DFT results

formula	case	functional	remark	result
a-In–Ga–Zn–O with cation ratio In:Ga:Zn = 3:2:1	O atom (bonded to 2 In and 1 Ga at 1.86 to 2.10 Å), pristine structure from quench run 5	r²SCAN	such values missed their lab check; a learned potential made the glass	oxygen-17 quadrupolar coupling C_Q 5.31 MHz; electric field gradient asymmetry parameter 0.42
a-In–Ga–Zn–O with cation ratio In:Ga:Zn = 1:4:1	O atom (bonded to 1 In and 2 Ga; 2.45 Å from the defect) at an O vacancy (charge +2; the missing O was bonded to 2 In and 1 Ga; nearest metals In at 2.3 Å, Ga at 2.7 Å, In at 2.8 Å, Ga at 3.1 Å and Ga at 3.3 Å)	r²SCAN	such values missed their lab check; a learned potential made the glass	oxygen-17 quadrupolar coupling C_Q 6.12 MHz; electric field gradient asymmetry parameter 0.27
amorphous Ga-Zn mixed oxide with a molar Ga-to-Zn ratio of 2:1	O atom (bonded to 3 Ga; 3.01 Å from the defect) at an O vacancy (charge 0; the missing O was bonded to 2 Ga and 1 Zn; nearest metals Ga at 1.5 Å, Ga at 1.6 Å, Zn at 1.6 Å, Zn at 3.7 Å and Ga at 3.8 Å)	r²SCAN	such values missed their lab check; a learned potential made the glass	oxygen-17 quadrupolar coupling C_Q 4.54 MHz; electric field gradient asymmetry parameter 0.78
amorphous In-Ga mixed oxide with a molar In-to-Ga ratio of 1:5	O atom (bonded to 1 In and 2 Ga at 1.82 to 2.13 Å), pristine structure from quench run 6	r²SCAN	such values missed their lab check; a learned potential made the glass	oxygen-17 quadrupolar coupling C_Q 5.51 MHz; electric field gradient asymmetry parameter 0.77
amorphous In-Ga oxide (In:Ga = 1:2)	O atom (of a hydroxyl; neighbours Ga at 1.86 Å (which has 5 O), In at 2.28 Å (5 O); H at 0.973 Å; 0.97 Å from the defect) at interstitial H (charge +1; as a hydroxyl; nearest metals Ga at 2.5 Å, In at 2.9 Å, In at 2.9 Å, Ga at 3.0 Å and Ga at 3.2 Å)	r²SCAN	such values missed their lab check; a learned potential made the glass; the structure isn't a minimum in HSE06	oxygen-17 quadrupolar coupling C_Q 7.49 MHz; electric field gradient asymmetry parameter 0.76
amorphous In-Ga oxide (In:Ga = 2:1)	O atom (of a hydroxyl; neighbours In at 2.09 Å (which has 6 O), In at 2.32 Å (6 O), In at 2.39 Å (7 O); H at 0.986 Å; 0.99 Å from the defect) at interstitial H (charge -1; as a hydroxyl; nearest metals In at 2.1 Å, In at 2.4 Å, In at 2.4 Å, In at 2.7 Å and In at 2.8 Å)	HSE06 on r2SCAN geometries	such values missed their lab check; a learned potential made the glass; the structure isn't a minimum in HSE06; it may ionize in a larger cell; metals trap two of the electrons, and in HSE06 such forms are almost never as stable as charge +1	oxygen-17 quadrupolar coupling C_Q -5.98 MHz; electric field gradient asymmetry parameter 0.58
amorphous In2O3	O atom (bonded to 4 In; 3.90 Å from the defect) at an O vacancy holding one H (charge -1; as H on metal; the missing O was bonded to 3 In; nearest metals In at 1.7 Å, In at 1.9 Å, In at 2.2 Å, In at 3.3 Å and In at 3.7 Å)	HSE06 on r2SCAN geometries	such values missed their lab check; a learned potential made the glass; the structure isn't a minimum in HSE06; it may ionize in a larger cell; metals trap two of the electrons, and in HSE06 such forms are almost never as stable as charge +1	oxygen-17 quadrupolar coupling C_Q 2.97 MHz
amorphous Ga-Zn mixed oxide with a molar Ga-to-Zn ratio of 1:5	O atom (bonded to 1 Ga and 3 Zn at 1.97 to 2.00 Å), pristine structure from quench run 6	HSE06 on r2SCAN geometries	such values missed their lab check; a learned potential made the glass; the sign means little, as η is near 1	oxygen-17 quadrupolar coupling C_Q 2.93 MHz